DFT results

When Al3Ga3P2Sb4 (space group P3m1) is calculated with optPBE-vdW, the formation energy per atom is -0.24 eV per atom.